Computed values

clean ruthenium (0001) surface, reaction [C5H6O2]H* + Ta(NMe2)5 → [C5H6O2]Ta(NMe2)4* + HNMe2 (Ta(NMe2)5 = pentakis(dimethylamido)tantalum) at a full inhibitor layer of acetylacetone (enol) (bound by Hacac → C5H7O2* + ½ H2; 2.5 per nm²), 1.57 nm² cell, gas at 10 Pa by transition-state theory on optB88-vdW//r²SCAN+rVV10 (remark: not checked against measurements; from a constrained structure, not a true saddle; with estimated vibrations) → log10 of the net rate per site in s⁻¹, ignoring competing reactions (150 °C) -1.4, log10 of the net rate per site in s⁻¹, ignoring competing reactions (250 °C) -2.4, log10 of the net rate per site in s⁻¹, ignoring competing reactions (350 °C) -3.1
GaN(0001), with NH2 on three in four of the top Ga atoms and NH3 on the rest, band of the torsion of NH3 bonded to Ga (one mode per cell), 1.0 nm² cell by r²SCAN+rVV10 (remark: not checked against measurements; the slab has an unscreened polarization field) → infrared intensity (per cell, field normal to the surface) 8.9 km/mol
β-Si3N4(0001) with 6.0 OH and 6.0 NH per nm², carrying the product of O-H* + Ru(EtCp)2 → O-Ru(EtCp)* + EtCpH, reaction Ru(EtCp)* + H2 → RuH(EtCp)* + H* (with that H on an atom that held the fragment), 1.50 nm² cell, gas at 10 Pa by transition-state theory on HSE06-D3(BJ)//r²SCAN+rVV10 (remark: not checked against measurements; includes a rearrangement of the surface; the slab has a lower form) → Arrhenius activation energy of the reaction from the adsorbed state (250 °C) 0.96 eV, log10 of the rate constant of the reaction from the adsorbed state in s⁻¹ (250 °C) 3.4, log10 of the forward rate per site in s⁻¹, ignoring the reverse reaction (250 °C) -2.8
transition state of the gas-phase oxygen transfer Ir(MeCp) + N2O → IrO(MeCp) + N2, triplet path by ωB97X-D3(BJ) → net spin population on the first reactant's atoms 1.07
hydroxylated (0001) surface of α-Al$_{2}$O$_{3}$ with a bridging OH coverage of 15.3 per nm², ordered monolayer of the silanetriol C4H12O3Si (O-H* + R-Si(OH)3 → O-Si(OH)2R* + H2O, R = butyl), 5.11 molecules per nm², 1 per cell by optB88-vdW on rev-vdW-DF2 geometries (remark: this kind of calculation missed its lab check; such changes were mostly too negative; the silanes aren't cross-linked) → change in work function on coating (the step in the vacuum level, with no band bending) 0.95 eV
gaseous SiMe(OEt)3, name: triethoxy(methyl)silane by ωB97M-V//ωB97X-D3(BJ) → change in the cation's energy on relaxing from the neutral's geometry -0.57 eV
Cl-terminated Si(100)-(2×1), one Cl per dimer atom, etch step (*Ge)2(*GeCl)SiCl + Cl(g) → (*Ge)2SiCl2 + *GeCl• (Cl• breaking the Si-Ge dimer bond, from the Si side; Ge in place of three of the site's Si neighbours), 1.18 nm² cell by r²SCAN+rVV10 (remark: other bonds change too; without the halogen atom's spin-orbit coupling) → zero-point correction to the reaction energy (from the separated reactants to the product) 0.03 eV
bulk HfF4 in C2/c, etch reaction HfF4(s) + H2(g) → HfHF3(g) + HF(g) by rev-vdW-DF2//r²SCAN+rVV10 (remark: only r2SCAN+rVV10 has a lab check's verdict) → overall reaction energy per atom removed 4.06 eV
t-Hf$_{0.5}$Zr$_{0.5}$O$_{2}$ (110) slab in vacuum (P42/nmc, 2 cation layers), indexed on a 3.6 × 3.6 × 5.2 Å cell, Hf and Zr in alternate planes, bare, held to its symmetry by one-shot HSE06 on r²SCAN+rVV10 orbitals and geometries (remark: not checked against measurements; keeps its phase only while its symmetry is held; the k-mesh can miss a band edge) → ionisation energy (mean of both faces) 7.84 eV, electron affinity (mean of both faces) 5.18 eV, theoretical band gap (counting any surface states) 2.6 eV
clean tungsten (110) surface, reaction Mo(NtBu)2(NMe2)2 → Mo(NtBu)2(NMe2)* + NMe2* (Mo(NtBu)2(NMe2)2 = bis(tert-butylimido)bis(dimethylamido)molybdenum), 1.48 nm² cell by RPBE//r²SCAN+rVV10 (remark: not checked against measurements) → reaction energy (from the separated reactants to the adsorbed products) -1.51 eV
gaseous IrCp(CO), name: carbonyl(cyclopentadienyl)iridium by ωB97M-V//ωB97X-D3(BJ) → Ir 5d share of the extra electron's orbital in the relaxed anion 54 %, C 2p share of the extra electron's orbital in the relaxed anion 36 %, O 2p share of the extra electron's orbital in the relaxed anion 7 %, root-mean-square radius of the extra electron's orbital in the relaxed anion 1.9 Å
gaseous RuMeCl2⁺, triplet, cation of: dichloro(methyl)ruthenium by r²SCAN-D4//ωB97X-D3(BJ) (remark: the singlet is spin-contaminated, so the true gap is probably about twice this; a ground state's spin is unsure) → electronic energy of the singlet relative to the triplet 0.32 eV
amorphous In-Ga oxide (In:Ga = 2:1), O atom (bonded to 3 In and 1 Ga; 2.60 Å from the defect) at an O vacancy holding one H (charge +1; as H on metal; the missing O was bonded to 3 In and 1 Ga; nearest metals In at 2.1 Å, Ga at 2.1 Å, In at 2.4 Å, In at 2.6 Å and In at 3.3 Å) by HSE06 on r²SCAN geometries (remark: such values missed their lab check; a learned potential made the glass) → quadrupole coupling C_Q of ¹⁷O -2.99 MHz
ZB GaN containing 8.33% calcium and 8.33% hafnium (cation basis), stress-free, one quasi-random Ga40Ca4Hf4N48 cell by r²SCAN+rVV10 → mean Bader charge of Ga 1.63 e, mean Bader charge of Hf 2.31 e, mean Bader charge of Ca 1.45 e, mean Bader charge of N -1.67 e
4-formula-unit perovskite SrTiO$_{3}$ cell containing 1 Ga in place of Ti and 1 H on interstitial sites, lowest arrangement found, stress-free, space group Pm, pseudocubic axes a ≤ b ≤ c by GGA-PBEsol (remark: not checked against measurements) → lattice constant a 3.862 Å, lattice constant b 3.927 Å, lattice constant c 3.940 Å, volume per formula unit 59.75 Å³, mean bond angle at the anions that join octahedra 169.4 degrees, largest deviation of a cell angle from 90° 0.2 degrees
free-standing (110) film of 7 cation layers cut from zinc blende (F-43m) ZnO, indexed on a 4.5 × 4.5 × 4.5 Å cell, bare by r²SCAN+rVV10 (remark: not checked against measurements) → surface stress along the cell's 3.21 Å edge (positive if tensile) -1.48 N/m, surface stress perpendicular to the cell's 3.21 Å edge (positive if tensile) -0.10 N/m, magnitude of the shear surface stress along the cell's 3.21 Å edge 0.00 N/m